Simulation summary

1. V9Ga2Sn (Pmmm): GGA-PBE total magnetic moment per atom 0.01 μ_B/atom
2. Sc3Ga2N5 (I4/mmm): GGA-PBEsol heat of formation -1.26 eV/atom
3. zinc oxide (ZnO) (F-43m): PBE0@PBE calculated bandgap energy 3.16 eV [observed: band gap = 3.27 eV (zinc blende)]
4. Zr2GeSiO8 (R3m), at 6 GPa: GGA-PBE volume per atom 23.6 A^3/atom
5. ScGe2SbS5, 2D slab, biaxially strained in plane by +1%: GGA-PBE me* 1.33 m0
6. InGaAlP3 (Cm): GGA-PBEsol compression modulus 79 GPa
7. Zn2SSe (P-4m2), +3% biaxial strain in the (001) plane, other dimensions held: Stillinger-Weber (force field) strain energy Es 20.26 meV/atom, ⟨σ∥⟩ (tension positive) 4.811 GPa
8. Co2Ni2Cu (R-3m): GGA-PBEsol unit-cell edge length a 2.453 angstrom, unit cell dimension c 30.43 angstrom, crystallographic density Dx 9.388 g/cc, mean nearest-neighbour distance 2.433 angstrom
9. Hf3Zr2N5 (Immm), -2% biaxial strain in the (100) plane: PET-OMAD-S (machine-learned potential) strain energy Es 14.71 meV/atom, ⟨σ∥⟩ (tension positive) -10.39 GPa
10. SnGe2Sb2S6 (R3m): rev-vdW-DF2 (remark: doubtful: the average over energy may be far from the value at the Fermi level itself, and can even change the other way) N(E) within ~0.4 eV of EF 0.193 states/eV per atom
11. c-boron nitride, (001) biaxial strain, ε = +1%: GFN1-xTB (tight binding) calculated bandgap energy 9.40 eV [observed: unstrained BN (cubic, F-43m): band gap = 6.0 eV (uncertainty 0.5 eV, X-ray emission spectra)]
12. MnSb2Se4 (C2/m), magnetic moments reversed on every other (001) plane: LDA (remark: doubtful: it includes the strain energy of another functional's geometry) E − EFM (FM-initialized reference) -15.44 meV per Mn atom
13. Al2AsSb (R3m): GGA-PBEsol lowest optical phonon frequency at Γ (imaginary shown as negative) 42.24 cm^-1
14. Li2MnV3O8 (R3m): GGA-PBE heat of formation -2.22 eV/atom
15. full-Heusler Co2MnSi: MACE-MPA-0 (machine-learned potential) isotropic shear modulus μ (Hill approximation) 104.9 GPa, E_VRH 266.6 GPa, second-order elastic constant C11 269.1 GPa, second-order elastic constant C12 156.8 GPa, second-order elastic constant C44 159.2 GPa, Poisson's ratio (Hill) 0.271
16. WS2, sheet: GGA-PBE unit-cell edge length a 3.187 angstrom, mean nearest-neighbour distance 2.420 angstrom, thickness excluding van der Waals radii 3.143 angstrom, distance from tungsten to the closest atom in its first coordination shell 2.420 angstrom, longest W bond length in the first coordination shell 2.420 angstrom
17. WMo3N2 (C2/m): GGA-PBEsol N(E) within ~0.4 eV of EF 0.565 states/eV per atom
18. PtPN3 (Amm2): PET-OMAD-S (machine-learned potential) (remark: without LO-TO splitting) highest phonon wavenumber at q = 0 (without LO–TO splitting) 1045 cm^-1
19. V4Co2O9F3 (C2): r²SCAN calculated band gap on the k-point mesh, which may exceed the true gap (0 if below 0.1 eV) 0.53 eV
20. TiRu3Al6 (Amm2), -1% biaxial strain in the (010) plane: GGA-PBE N(E) within ~0.2 eV of EF 0.419 states/eV per atom
21. CuCrVO4 (Imma): PBE+U total magnetic moment per atom 0.00 μ_B/atom
22. Pb2ZrSnO6 (I4mm): GGA-PBEsol crystallographic density Dx 8.568 g/cc, mean nearest-neighbour distance 2.134 angstrom, unit-cell edge length a 5.805 angstrom, unit cell dimension c 8.285 angstrom, average distance from the Zr site to its 6 nearest neighbors 2.077 angstrom
23. wurtzite indium antimonide: LDA lowest optical phonon frequency at Γ (imaginary shown as negative) 29.77 cm^-1
24. tantalum phosphide (TaP) (I4_1md), uniaxially strained by -4.5% along [100]: LDA strain energy Es 28.27 meV/atom, uniaxial stress σ (positive in tension) -13.36 GPa